First-principles data

According to DFT (r2SCAN), orthorhombic V3WO8 in Cmmm has a formation energy of -2.6 eV/atom.
At the DFT (PBEsol) level, orthorhombic Rh3In5SiTe in Fmm2 shows a theoretical Eg of 0.0 eV.
According to DFT (r2SCAN), orthorhombic Ca4P2S in Cmmm has a net spin moment of 0.0 μB/atom.
At the DFT (r2SCAN) level, orthorhombic CaB4O7 in Pmn21 shows a K0 of 144 GPa.
According to DFT (r2SCAN), the (11-2) surface of Ag5MgBeAl5Te12 in C2 has a specific surface energy of 0.4 J/m2.
At the r2SCAN+rVV10 level, a (201)-oriented surface of FeSi-type CoSi (ISPIN = 1) shows an E_vac − EF of 5.0 eV. As measured, CoSi (P213) has a work function of 4.87 eV (polycrystal).
At the an optimally tuned hybrid (PBE-based, with a spin-orbit correction) level, spinel Y2CdS4 in Fd-3m shows an excess of the minimum direct energy gap over Eg as predicted by the optimally tuned hybrid of 0.00 eV.
At the DFT (r2SCAN) level, orthorhombic NbMoGe2Sb2 in Pmma shows a volume of 19 Å^3/atom.
According to an optimally tuned hybrid (PBE-based, with a spin-orbit correction), RbPaO3 in Pm-3m has an excess of the minimum direct energy gap over Eg as predicted by the optimally tuned hybrid of 0.50 eV.
At the DFT (r2SCAN) level, tetragonal Ba4Zr3O8Se2 in I4/mmm shows a formation energy of -3.3 eV/atom.
At the the study of adsorption in HSE06+D4 (starting from r2SCAN's structures) level, the (001) surface of Ba2Be2ZrO6 in C2/m shows an adsorption energy of fluorine from HSE06 with the D4 dispersion correction of 1.20 eV.
According to r2SCAN+rVV10, Sr3LaO4 in Pm-3m has a G of 63 GPa and an elastic modulus of 159 GPa.
At the r2SCAN+rVV10 level, AgCuInGaS4 in I-4 shows a formation energy of -0.6 eV/atom.
According to r2SCAN+rVV10, a neutral V(Te) center in trigonal HgMo2Te4 in P-3m1 has a change in net magnetic moment per vacancy of 0.00 μ_B.
According to DFT (r2SCAN), tetragonal MgZn4S5 in I-4m2 has a formation energy of -1.1 eV/atom.
At the DFT (r2SCAN) level, a (0001)-oriented surface of trigonal RbNa11Rh6F36 in P3 shows a specific surface energy of 0.2 J/m2.